Calculated properties

NaCa(BF₄)(SO₄) in I4̄m2; DFT-HSE06; calculated least direct gap 7.91 eV
delafossite CuAlO₂ in R3̄m; DFT-HSE06; calculated least direct gap 3.98 eV
LaBiGeO₆ in P312; DFT-HSE06; calculated least direct gap 3.71 eV
RaO in P6₃/mmc; DFT-HSE06; calculated least direct gap 2.46 eV; calculated band gap with spin-orbit coupling 2.31 eV
Ge3Ta4O16 in I-43m; DFT-HSE06; calculated least direct gap 6.07 eV; density 6.99 g/cm³; energy above competing phases 41 meV/atom
CsNb3O8 in P21/m; DFT-HSE06; calculated least direct gap 4.20 eV; calculated band gap with spin-orbit coupling 3.96 eV; density 4.52 g/cm³; energy above competing phases 22 meV/atom
Y₃ScO₆ in Ia3̄; DFT-HSE06; calculated least direct gap 5.36 eV; calculated band gap with spin-orbit coupling 5.35 eV
RbNbO3 in P4mm; DFT-HSE06; calculated least direct gap 3.74 eV
BiAl₂AsO₆ in P1̄; r²SCAN0; calculated least direct gap 5.13 eV; density 5.25 g/cm³; energy above competing phases 26 meV/atom
Cs₃Cu₂AlMo₄O₁₆ in I4̄2d; r²SCAN+U; calculated least direct gap 2.04 eV
SrMgB₂O₅ in Pbca; DFT-HSE06; calculated least direct gap 7.24 eV
Ti(CO₃)₂ in P3̄; HSEsol; calculated least direct gap 4.19 eV; density 2.72 g/cm³; energy above competing phases 2 meV/atom